amorphous HfO2 initially with 6.7 OH per nm², after 3.3 per nm² of the OH were replaced with Cl, recoil ejection of HfCl from the surface, kick along the outward normal to the group HfCl as a whole with ligands that it shared with its neighbours, which has 5 Hf-O, 1 Hf-Cl and 1 Cl-Hf bonds to the surface and whose Hf lies 3.39 Å below the highest atom, 1.19 nm² cell at 0 K, one trajectory after a recoil of 14.33 eV, the departing fragment being the kicked atoms with any ligands that hung on them, less any that have broken away / r²SCAN molecular dynamics (remark: may be off, as the trajectory didn't conserve energy well; a learned potential made the glass) / force pulling the departing fragment back (at 178.3 fs) 1.78 eV/Å / force pulling the departing fragment back (at 232.09 fs) 2.21 eV/Å / force pulling the departing fragment back (at 352.27 fs) -2.03 eV/Å / force pulling the departing fragment back (at 460.23 fs) -0.78 eV/Å / force pulling the departing fragment back (at 549.28 fs) -1.01 eV/Å